Calculated properties

| Crystal | Symmetry | Case | Method | Result |
|---|---|---|---|---|
| W2MoO9 | Cmmm | +1.5% shear strain between [001] and [010] | PBEsol | mean distance to the nearest neighbour 1.901 Å; shortest distance from O to its first shell of neighbours 1.897 Å; longest distance from O to its first shell of neighbours 1.908 Å |
| orthorhombic Al1 B2 Ga3 N6 | Amm2, orthorhombic | - | rev-vdW-DF2 | volume 12.6 Å³/atom |
| tetragonal platinum palladium silicide (PtPdSi) | I4̄m2, tetragonal | - | PBEsol | formation energy -0.70 eV/atom |
| trigonal C1 Ge1 Sn2 | P3m1, trigonal | - | SevenNet-l3i5 (machine-learned potential) | bulk modulus 71 GPa |